r²SCAN run on a-InGaZnO4 (cooling rate 270 K/ps), In atom (bonded to 6 O; 2.97 Å from the defect) at interstitial H (charge +1; as a hydroxyl; nearest metals Ga at 2.6 Å, Zn at 2.7 Å, In at 2.7 Å, In at 3.0 Å and In at 3.0 Å) (remark: such values missed their lab check, which had only other elements; a learned potential made the glass; includes a lasting rearrangement of the glass) finished: C_Q(¹¹⁵In) = 134 MHz, electric-field-gradient (EFG) asymmetry η = 0.69
r²SCAN run on amorphous In-Ga-Zn oxide (In:Ga:Zn = 3:1:1), In atom (bonded to 6 O at 2.05 to 2.45 Å), defect-free, quenched sample 2 (remark: such values missed their lab check, which had only other elements; a learned potential made the glass) finished: C_Q(¹¹⁵In) = 269 MHz, electric-field-gradient (EFG) asymmetry η = 0.56
LAK on r2SCAN geometries run on amorphous indium gallium zinc oxide with an atomic ratio of In:Ga:Zn = 5:1:6, In atom (bonded to 6 O; to 5 O without the defect; 3.07 Å from the defect) at interstitial H (charge -1; as a hydroxyl; nearest metals Zn at 2.1 Å, In at 2.4 Å, Zn at 2.5 Å, Zn at 2.6 Å and Zn at 2.9 Å) (remark: such values missed their lab check, which had only other elements; a learned potential made the glass; the structure isn't a minimum in HSE06; it may ionize in a larger cell; metals trap two of the electrons, and in HSE06 such forms are almost never as stable as charge +1; includes a lasting rearrangement of the glass) finished: C_Q(¹¹⁵In) = 108 MHz
LAK on r2SCAN geometries run on amorphous indium gallium zinc oxide with an atomic ratio of In:Ga:Zn = 2:1:1, In atom (bonded to 5 O; 2.60 Å from the defect) at interstitial H (charge -1; as H on metal; nearest metals Zn at 1.5 Å, Ga at 2.1 Å, In at 2.6 Å, In at 3.2 Å and Ga at 3.5 Å) (remark: such values missed their lab check, which had only other elements; a learned potential made the glass; usually not the lowest form at this charge) finished: C_Q(¹¹⁵In) = -229 MHz
HSE06 on r2SCAN geometries run on amorphous In-Ga mixed oxide with a molar In-to-Ga ratio of 3:1, In atom (bonded to 5 O; 2.70 Å from the defect) at interstitial H (charge -1; as a hydroxyl; nearest metals In at 2.7 Å, In at 2.7 Å, In at 2.7 Å, Ga at 2.8 Å and In at 3.2 Å) (remark: such values missed their lab check, which had only other elements; a learned potential made the glass; metals trap two of the electrons, and in HSE06 such forms are almost never as stable as charge +1; includes a lasting rearrangement of the glass) finished: C_Q(¹¹⁵In) = 136 MHz
LAK on r2SCAN geometries run on amorphous indium gallium zinc oxide with an atomic ratio of In:Ga:Zn = 3:1:2, In atom (bonded to 6 O; 3.86 Å from the defect) at interstitial H (charge +1; as a hydroxyl; nearest metals Zn at 2.2 Å, Ga at 2.5 Å, In at 2.6 Å, In at 2.9 Å and In at 2.9 Å) (remark: such values missed their lab check, which had only other elements; a learned potential made the glass) finished: C_Q(¹¹⁵In) = -181 MHz
LAK on r2SCAN geometries run on amorphous In-Ga mixed oxide with a molar In-to-Ga ratio of 1:1, In atom (neighbours O at 2.12, 2.13, 2.15, 2.22 and 2.26 Å; H at 1.83 Å; nearest metal Ga at 3.06 Å; 1.83 Å from the defect) at interstitial H (charge -1; as H on metal; nearest metals In at 1.8 Å, Ga at 2.3 Å, Ga at 2.9 Å, In at 3.0 Å and Ga at 3.2 Å) (remark: such values missed their lab check, which had only other elements; a learned potential made the glass; usually not the lowest form at this charge) finished: C_Q(¹¹⁵In) = -175 MHz, electric-field-gradient (EFG) asymmetry η = 0.40
HSE06 on r2SCAN geometries run on amorphous indium gallium zinc oxide with an atomic ratio of In:Ga:Zn = 4:2:3, In atom (bonded to 6 O at 2.18 to 2.27 Å), defect-free, melt-quenched sample 6 (remark: such values missed their lab check, which had only other elements; a learned potential made the glass) finished: C_Q(¹¹⁵In) = 120 MHz
LAK on r2SCAN geometries run on amorphous indium gallium zinc oxide with an atomic ratio of In:Ga:Zn = 2:2:1, In atom (bonded to 5 O at 2.06 to 2.18 Å), defect-free, melt-quenched sample 2 (remark: such values missed their lab check, which had only other elements; a learned potential made the glass; the sign means little, as η is near 1) finished: C_Q(¹¹⁵In) = 186 MHz
r²SCAN run on amorphous indium gallium zinc oxide with an atomic ratio of In:Ga:Zn = 2:1:3, In atom (bonded to 5 O; 3.25 Å from the defect) at an O vacancy holding one H (charge +1; as H on metal; the missing O was bonded to 1 In, 2 Ga and 1 Zn; nearest metals Ga at 1.8 Å, Zn at 2.0 Å, Ga at 2.3 Å, In at 2.6 Å and In at 3.3 Å) (remark: such values missed their lab check, which had only other elements; a learned potential made the glass) finished: C_Q(¹¹⁵In) = -195 MHz, electric-field-gradient (EFG) asymmetry η = 0.59
LAK on r2SCAN geometries run on amorphous indium gallium zinc oxide with an atomic ratio of In:Ga:Zn = 4:1:1, In atom (bonded to 5 O; to 6 O without the defect; 2.43 Å from the defect) at an O vacancy holding one H (charge +1; as H on metal; the missing O was bonded to 3 In and 1 Zn; nearest metals In at 2.0 Å, In at 2.2 Å, Zn at 2.3 Å, In at 2.4 Å and Zn at 3.2 Å) (remark: such values missed their lab check, which had only other elements; a learned potential made the glass; the sign means little, as η is near 1) finished: C_Q(¹¹⁵In) = -85 MHz